Simulation summary

## hexagonal Ca2GaSiAs [#194]
HSE06 hybrid DFT results
total magnetic moment per atom: 0.00 μB per atom

## MgAl3NOF12 [P1]
r2SCAN+rVV10 results
total magnetic moment per atom: 0.00 μB per atom

## rhombohedral SiO2 (silicon dioxide) [#155]
GGA-PBEsol results
total magnetic moment per atom: 0.00 μB per atom

## ThPtBi [F-43m]
r2SCAN+rVV10 results
total magnetic moment per atom: 0.00 μB per atom